Simulation summary

DD-PBE0 gives one F atom replacing one O atom in amorphous In-Ga oxide (In:Ga atomic ratio 1:2) (n-type limit (E_F at the CBM), chemical potentials set by ½F₂ and ½O₂, original first shell of the O site: Ga at 1.84 Å, In at 2.11 and 2.19 Å) (remark: a learned potential made the glass; not checked against measurements; one site in one model) a formation energy of the defect in the +1 charge state of 0.10 eV and a formation energy of the defect in the -1 charge state of -0.26 eV.